First-principles data

- wurtzite AlN (P63mc), Pd on Al's site, charge +1, spin 1, about C3v symmetry, nucleus: Al with 4 N at 1.87 to 1.89 Å, 3.18 Å from the atom with the most spin, mean of 6 alike: r²SCAN on HSE06 geometries e²qQ/h of ²⁷Al -2.50 MHz, Voronoi atomic spin population ρ 0.009 electrons
- alpha-Al2O3 (R-3c), Hf incorporated on the Al sublattice adjacent to a missing Al atom, charge -1, spin 1/2, about C1 symmetry, nucleus: Al with 6 O at 1.85 to 1.94 Å, 1.89 Å from the atom with the most spin: HSE06 e²qQ/h of ²⁷Al -3.66 MHz, EFG asymmetry parameter η 0.60, Voronoi atomic spin population ρ -0.005 electrons, s contribution to the site's PAW-sphere spin magnetisation -0.002 electrons, p-orbital spin population in the atom's PAW sphere -0.004 electrons, integrated d spin density inside the atomic PAW sphere -0.001 electrons